Simulation summary

compound & symmetry & theory & remark & E$_{f}$ [eV atom⁻¹] \\
\hline
S1 Se4 Sn4 Sr1 & #71 & hybrid DFT (HSE06) & - & -0.75 \\
As2 Bi1 Cd4 K4 Sb1 & #107 & PET-MAD-S 1.6 (machine-learned potential) & - & -0.52 \\
CoGaAl & P42/mmc & BEEF-vdW & - & -0.32 \\
Hf4 N6 Nb1 W1 & #38 & DFT (LDA) & doubtful: it includes the strain energy of another functional's geometry & -1.78 \\
Ta4Al2CN & P312 & PET-OMat-S (machine-learned potential) & - & -0.62 \\
Cu2 Dy1 Sn2 & #139 & DFT-PBEsol & doubtful & -0.37 \\
Br6 Cs1 Mo1 & #166 & DFT (r2SCAN) & - & -1.12 \\
Hg1 Mg1 Pd2 Sr1 & #119 & r2SCAN+SOC & - & -0.58 \\
Pt3 Sb4 Sr2 & #115 & DFT-PBEsol & - & -0.68 \\
Co1 Mn1 & #221 & RPA@PBEsol & doubtful: it includes the strain energy of another functional's geometry & -0.03 \\
Cr3 Ga4 Mn1 & #123 & DFT (r2SCAN) & doubtful: it includes the strain energy of another functional's geometry & -0.02 \\
Ti7InN2 & Fm-3m & hybrid DFT (HSE06) & - & -0.87 \\
P1 Si1 Tl1 & #160 & PET-OMat-S (machine-learned potential) & - & 0.19 \\
Al4 As1 Bi6 In3 & #160 & PET-OMAD-S (machine-learned potential) & - & 0.07 \\
Cs1 O2 Tm1 & #166 & DFT (r2SCAN) & - & -2.80 \\
As1 Ca1 O8 P1 Sr2 & #160 & DFT (r2SCAN) & - & -2.85 \\